First-principles data

Calculations on Ir self-diffusion along the coincidence interface of Ir(111) with O-terminated α-quartz SiO2(0001) (13:4 supercell match, relative rotation 13.9°, with the strain (-0.4% and -0.4%) applied to SiO2) with r²SCAN (remark: this method missed its lab check; an idealized interface; metastable, as the host can rebuild around the defect) yield a diffusion activation energy along [-101], including any defect formation of 2.43 eV, a diffusion activation energy along [1-21], including any defect formation of 2.43 eV and an activation energy in the easiest direction minus the bulk value of -1.90 eV.
With PBEsol ΔSCF on r2SCAN+rVV10 geometries, we obtain for a Mo atom (in Cl2Mo; bonded to 2 Cl, and to 3 O of the surface) of the adsorbed product of the step O-H* + (O)2MoCl3* → (O)3MoCl2* + HCl (earlier: MoCl5 binds at O-H and loses Cl as HCl, then the grafted group loses Cl as HCl to another O-H) on SiO2 (amorphous, 4.1 surface OH per nm²) (surface coverage 0.69 nm⁻²) (remark: not checked against measurements; one small patch, and a learned potential made the glass; the surface is metastable, as it has a lower form; the product may have lower forms; about the mean of a spin-split line; functionals disagree widely; less sure for a transition metal in a compound) a Mo 3d5/2 XPS binding-energy shift relative to Mo bonded to 6 C in gas-phase molybdenum hexacarbonyl of 3.07 eV.